{"formula": "C7H7ClO4", "sg": "P-1, #2", "case": "+3% biaxial strain in the (010) plane", "xc": "PET-OMat-S+D3(BJ) (machine-learned potential)", "energy relative to the unstrained cell [meV/atom]": 1.105, "mean in-plane stress, positive in tension [GPa]": 0.502}
{"formula": "BaFePtP2", "sg": "F222", "case": "-4.5% uniaxial strain along [110], other dimensions held", "xc": "CHGNet 0.3.0 (machine-learned potential)", "energy relative to the unstrained cell [meV/atom]": 11.21, "uniaxial stress, positive in tension [GPa]": -4.371}
{"formula": "ZnS", "sg": "P63mc, #186", "case": "+2% biaxial strain in the (0001) plane", "xc": "PET-OMat-S (machine-learned potential)", "energy relative to the unstrained cell [meV/atom]": 7.235, "mean in-plane stress, positive in tension [GPa]": 2.793}
{"formula": "Pt3In2", "sg": "P63/mmc, #194", "case": "-3% uniaxial strain along [1-100]", "xc": "r²SCAN", "energy relative to the unstrained cell [meV/atom]": 11.70, "uniaxial stress, positive in tension [GPa]": -6.760}
{"formula": "NaMg2AlSeS3", "sg": "Cm, #8", "case": "+1% biaxial strain in the (010) plane", "xc": "r²SCAN", "energy relative to the unstrained cell [meV/atom]": 0.845, "mean in-plane stress, positive in tension [GPa]": 0.628}
{"formula": "half-Heusler YNiBi", "case": "+2% biaxial strain in the (001) plane, other dimensions held", "xc": "optB88-vdW", "energy relative to the unstrained cell [meV/atom]": 11.65, "mean in-plane stress, positive in tension [GPa]": 3.930}
{"formula": "Sc2MnCuSi4", "sg": "Amm2, #38", "case": "-2.4% biaxial strain in the (001) plane", "xc": "CHGNet 0.3.0 (machine-learned potential)", "energy relative to the unstrained cell [meV/atom]": 13.16, "mean in-plane stress, positive in tension [GPa]": -6.249}
{"formula": "RbSc5Te4Se4", "sg": "Cm, #8", "case": "+3.6% biaxial strain in the (001) plane", "xc": "r²SCAN", "energy relative to the unstrained cell [meV/atom]": 16.59, "mean in-plane stress, positive in tension [GPa]": 2.488}